Simulation summary

formula	system	functional	remark	result
Q³ α-cristobalite SiO$_{2}$(101) surface (4.9 SiOH nm⁻²)	band of the O-H stretch of weakly hydrogen-bonded OH bonded to Si (the higher in wavenumber of 2 such; one mode per cell) at the reacting site before the step O-HfI3* + H → O-HfI2* + HI (earlier: HfI4 binds at O-H and loses I as HI), cell covering 1.6 square nanometres	r2SCAN+rVV10	-	average length of the stretching bonds 0.966 Å; longitudinal Cartesian force constant between the bonded atoms 47.2 eV/Å²; length of the H···I hydrogen bond 2.76 Å
β-Si$_{3}$N$_{4}$(0001) covered with NH$_{2}$ (6.0 nm⁻²) and NH (6.0 nm⁻²)	band of the C-C stretch of CH2 bonded to C and Ru (mixed with the C-C stretch of CH3 bonded to C; the lower in wavenumber of 2 such; one mode per cell) at the reacting site after the step Ru(dmbd)(CO)3 → Ru(dmbd)(CO)2* + CO (dmbd = 2,3-dimethylbutadiene), cell covering 1.5 square nanometres	rev-vdW-DF2	the product may have lower forms	average length of the stretching bonds 1.449 Å